Computed values

According to HSE06 hybrid DFT, the zirconium–hydrogen complex (Zr_Si–H_i) in α-quartz SiO2 (charge 0, spin 1/2, about C1 symmetry, nucleus: O with 2 Si at 1.61 to 1.62 Å, 3.36 Å from the atom with the most spin) (remark: this charge is never the stable one) has a site-projected net spin of p character (PAW sphere) of 0.005 electrons.
At the HSE06 hybrid DFT level, the indium–vacancy complex (In_Hf–V_O) in monoclinic HfO2 (charge 0, spin 1/2, on the O site with 3 Hf at a mean 2.08 Å, about C1 symmetry, nucleus: O with 4 Hf at 2.13 to 2.32 Å, 4.11 Å from the atom with the most spin) (remark: this charge is never the stable one) shows a site-projected net spin of p character (PAW sphere) of 0.016 electrons.